Simulation summary

Crystal	Space group	System	Method	Result	measured
LuOCl	P4/nmm	-	rev-vdW-DF2	theoretical density 7.84 g/cm^3; energy above the convex hull of competing phases 54 meV per atom	-
CsNaLa2O4	P2/m	-	r2SCAN+rVV10	theoretical density 5.36 g/cm^3; crystal binding energy relative to isolated atoms 5.52 eV/atom	-
CsLiZn2Br6	I4/mcm	-	r2SCAN+rVV10	theoretical density 3.60 g/cm^3; energy above the convex hull of competing phases 41 meV per atom; crystal binding energy relative to isolated atoms 2.83 eV/atom	-
Ba6PbSn2	P-62m	-	r2SCAN+rVV10	theoretical density 5.36 g/cm^3; energy above the convex hull of competing phases 34 meV per atom; crystal binding energy relative to isolated atoms 3.34 eV/atom; DOS(E_F) 0.02 per eV per atom	-
Sr6Sn2Ge	P-62m	-	r²SCAN	theoretical density 4.18 g/cm^3; energy above the convex hull of competing phases 39 meV per atom; crystal binding energy relative to isolated atoms 3.03 eV/atom; DOS(E_F) 0.01 per eV per atom	-
LaCr2Si2C	P4/mmm	treated as non-magnetic	r²SCAN	theoretical density 5.94 g/cm^3; crystal binding energy relative to isolated atoms 5.00 eV/atom; DOS(E_F) 0.58 per eV per atom	-
K3InF6	P2_1/c	-	GGA-PBE	theoretical density 3.07 g/cm^3; energy above the convex hull of competing phases -38 meV per atom; crystal binding energy relative to isolated atoms 3.93 eV/atom	-
MgOsO4	Cmmm	-	r²SCAN	theoretical density 7.12 g/cm^3; crystal binding energy relative to isolated atoms 5.26 eV/atom	-
Fe4O5	Cmcm	-	r²SCAN	theoretical density 5.75 g/cm^3; energy above the convex hull of competing phases 96 meV per atom; crystal binding energy relative to isolated atoms 5.15 eV/atom; DOS(E_F) 0.23 per eV per atom	-
NaLiCo2N2	P-4m2	-	r²SCAN	theoretical density 3.78 g/cm^3; energy above the convex hull of competing phases 113 meV per atom; crystal binding energy relative to isolated atoms 3.69 eV/atom; DOS(E_F) 0.73 per eV per atom	-
NiFe3V2O8	C2/m	-	r²SCAN	theoretical density 5.21 g/cm^3; energy above the convex hull of competing phases 14 meV per atom; crystal binding energy relative to isolated atoms 5.57 eV/atom; DOS(E_F) 0.19 per eV per atom	-
TmRuGa3	Pm-3m	-	r²SCAN	theoretical density 9.40 g/cm^3; energy above the convex hull of competing phases -10 meV per atom; DOS(E_F) 0.342 per eV per atom	-
RhGe	Pnma	-	r²SCAN	theoretical density 9.65 g/cm^3; crystal binding energy relative to isolated atoms 5.22 eV/atom; DOS(E_F) 0.46 per eV per atom	density = 9.7 g/cm³ (orthorhombic)
TlV2F7	P-1	-	r2SCAN+rVV10	theoretical density 5.23 g/cm^3; energy above the convex hull of competing phases 18 meV per atom; crystal binding energy relative to isolated atoms 4.89 eV/atom	-
BaRh3B2	P6/mmm	-	r²SCAN	theoretical density 9.18 g/cm^3; crystal binding energy relative to isolated atoms 5.59 eV/atom; DOS(E_F) 0.288 per eV per atom	-
Mn2O3	C2/c	-	r2SCAN+U	theoretical density 5.06 g/cm^3; energy above the convex hull of competing phases 34 meV per atom	Mn2O3 (phase not stated): density = 4.89 g/cm³ (298 K)
BaCdSnTe4	I-4	-	r²SCAN	theoretical density 5.29 g/cm^3; energy above the convex hull of competing phases 28 meV per atom; crystal binding energy relative to isolated atoms 3.05 eV/atom	-
BiPoF	P3m1	-	r2SCAN+rVV10	theoretical density 9.36 g/cm^3; energy above the convex hull of competing phases 122 meV per atom; crystal binding energy relative to isolated atoms 3.11 eV/atom	-
Cs2Pt	P4_2/mnm	-	GGA-PBE	theoretical density 4.64 g/cm^3; crystal binding energy relative to isolated atoms 2.31 eV/atom	-
CuCrTe2	R3m	-	r²SCAN	theoretical density 6.45 g/cm^3; crystal binding energy relative to isolated atoms 3.29 eV/atom; DOS(E_F) 0.251 per eV per atom	-
ordered Sr0.5Ca0.5F2	P-6	-	r²SCAN	theoretical density 4.26 g/cm^3; energy above the convex hull of competing phases 45 meV per atom; crystal binding energy relative to isolated atoms 5.43 eV/atom	-
CsBe2F5	P321	-	GGA-PBE	theoretical density 2.96 g/cm^3; crystal binding energy relative to isolated atoms 4.95 eV/atom	-
Ba2MgRhSn2	P4/nmm	-	r²SCAN	theoretical density 5.68 g/cm^3; crystal binding energy relative to isolated atoms 3.61 eV/atom; DOS(E_F) 0.90 per eV per atom	-
MgZnS2	I-42d	-	r²SCAN	theoretical density 3.03 g/cm^3; energy above the convex hull of competing phases 25 meV per atom	-
CsMn4As3	P-3m1	-	r2SCAN+rVV10	theoretical density 5.06 g/cm^3; energy above the convex hull of competing phases 105 meV per atom; crystal binding energy relative to isolated atoms 3.45 eV/atom	-
Na2PtHgBi2	I-42d	-	r²SCAN	theoretical density 8.99 g/cm^3; energy above the convex hull of competing phases 45 meV per atom; crystal binding energy relative to isolated atoms 2.45 eV/atom; DOS(E_F) 0.39 per eV per atom	-
Cs4V3F10	C2/m	-	r2SCAN+U	theoretical density 4.57 g/cm^3; energy above the convex hull of competing phases 4 meV per atom	-
MnFeCo2P4	Pmc21	-	r²SCAN	theoretical density 6.41 g/cm^3; energy above the convex hull of competing phases 41 meV per atom; crystal binding energy relative to isolated atoms 4.37 eV/atom; DOS(E_F) 0.31 per eV per atom	-
BaAg2SnSe4	I222	-	r2SCAN+rVV10	theoretical density 5.89 g/cm^3; energy above the convex hull of competing phases -24 meV per atom; crystal binding energy relative to isolated atoms 3.72 eV/atom	density = 5.941 g/cm³ (orthorhombic, calculated from X-ray cell)
CeMgF6	P4_2/m	-	r2SCAN+U	theoretical density 4.68 g/cm^3; energy above the convex hull of competing phases 36 meV per atom	-
Cs2KRhF6	Fm-3m	-	r2SCAN+rVV10	theoretical density 4.78 g/cm^3; energy above the convex hull of competing phases -55 meV per atom; crystal binding energy relative to isolated atoms 4.07 eV/atom	density = 4.59 g/cm³ (elpasolite, powder)
NaBaPb6	P4/mmm	-	r2SCAN+rVV10	theoretical density 9.50 g/cm^3; energy above the convex hull of competing phases 28 meV per atom; crystal binding energy relative to isolated atoms 3.05 eV/atom; DOS(E_F) 0.50 per eV per atom	-